Computed values

FeHf4C3P2 (P2_1/m) by DFT (r2SCAN) → magnetic moment per atom 0.00 μB per atom
tungsten diiodide dioxide (C2/c) by r2SCAN+D4 → bulk modulus B 43 GPa